Calculated properties

When the band of the symmetric C-H stretch of CH3 bonded to Si (3 modes per cell) at the reacting site before the step O-SiMe3* + MoO2Cl2 → O-MoO2Cl* + SiMe3Cl (earlier: SiMe3(NMe2) binds at O-H and loses NMe2 as HNMe2) on low-cristobalite SiO2(101) (single-silanol coverage: 4.9 nm⁻²) (1.6 nm² surface cell) is calculated with rev-vdW-DF2, the mean bond length ⟨r⟩ of the stretching bonds is 1.103 Å.

When the band of the Ga-O stretch of OH bonded to Ga (one mode per cell) at the reacting site before the step O-SiH2(NEt2)* + H2O → O-SiH2(OH)* + HNEt2 (earlier: SiH2(NEt2)2 binds at O-H and loses NEt2 as HNEt2) on a-InGaZnO4 with 6.9 surface OH sites per nm² (1.2 nm² surface cell) is calculated with PBEsol (remark: one small patch, and a learned potential made the glass), the mean bond length ⟨r⟩ of the stretching bonds is 1.832 Å.

We ran r2SCAN+rVV10 on the band of the N-H stretch of hydrogen-bonded NH bonded to two Si (one mode per cell) at the reacting site after the step Ru(chd)(CO)3 → Ru(chd)(CO)2* + CO (chd = 1,3-cyclohexadiene) on β-Si3N4(0001) with NH2 and NH coverages of 6.0 and 6.0 nm⁻² (1.5 nm² surface cell) (remark: the product may have lower forms) and found that its mean bond length ⟨r⟩ of the stretching bonds is 1.013 Å, its Cartesian harmonic force constant k coupling the two atoms along their bond is 40.8 eV/Å² and its hydrogen-bonded H···N separation is 2.16 Å.

We ran rev-vdW-DF2 on the band of the O-H stretch of hydrogen-bonded OH bonded to two Al (the lower in wavenumber of 2 such; one mode per cell) at the reacting site before the step O-H* + HfCl4 → O-HfCl3* + HCl on a-Al2O3 with 7.2 surface OH sites per nm² (1.1 nm² surface cell) (remark: one small patch, and a learned potential made the glass; other bonds also changed, which the equation doesn't show) and found that its mean bond length ⟨r⟩ of the stretching bonds is 0.996 Å.

When the band of the C-C stretch of CH3 bonded to C (mixed with the skeletal bend at C bonded to three C and Hf; 2 modes per cell) at the reacting site after the step Si-H* + Hf(MeCp)2Me(OMe) → Si-Hf(MeCp)2(OMe)* + CH4 on H-saturated Si(100)-2×1 (two H per dimer, one on each Si) (1.2 nm² surface cell) is calculated with r2SCAN+rVV10 (remark: the product may have lower forms), the mean bond length ⟨r⟩ of the stretching bonds is 1.492 Å, the Cartesian harmonic force constant k coupling the two atoms along their bond is 22.2 eV/Å² and the contribution of the assigned motion to the band is 39 %.

When the band of the symmetric C-H stretch of CH3 bonded to O (one mode per cell) at the reacting site before the step OMe* → O* + CH3* (earlier: OMe is adsorbed alone) on clean Ru(0001) surface (1.0 nm² surface cell) is calculated with PBEsol, the mean bond length ⟨r⟩ of the stretching bonds is 1.103 Å.

When the band of the symmetric Mo-O stretch of O bonded to C and two Mo (mixed with the skeletal bend at O bonded to C and two Mo; one mode per cell) at the reacting site after the step OMe* → H2C=O* + H* (earlier: OMe is adsorbed alone) on clean Mo(110) surface (1.1 nm² surface cell) is calculated with r2SCAN+rVV10 (remark: the product may have lower forms), the mean bond length ⟨r⟩ of the stretching bonds is 2.096 Å, the Cartesian harmonic force constant k coupling the two atoms along their bond is 8.9 eV/Å² and the contribution of the assigned motion to the band is 66 %.

When the band of the Hf-Cl stretch of Cl bonded to Hf (the higher in wavenumber of 2 such; one mode per cell) at the reacting site before the step O-H* + O-HfCl3* → (O)2HfCl2* + HCl (earlier: HfCl4 binds at O-H and loses Cl as HCl; one surface proton had also moved) on hydroxylated (001) surface of monoclinic HfO2 with 7.6 bridging OH groups per nm² (1.1 nm² surface cell) is calculated with r2SCAN+rVV10, the mean bond length ⟨r⟩ of the stretching bonds is 2.376 Å and the Cartesian harmonic force constant k coupling the two atoms along their bond is 10.5 eV/Å².